Si(111), with one H on each top Si atom, etch step (*Si)3SiH + Br(g) → (*Si)3Si• + HBr(g) (Br• taking H), 1.15 nm² cell | HSE06-D3(BJ)//r2SCAN+rVV10 with a ωB97M-V cluster correction (remark: not checked against measurements; the product is barely a minimum; without the halogen atom's spin-orbit coupling) | reaction energy (from the separated reactants to the adsorbed products, before desorption) -0.46 eV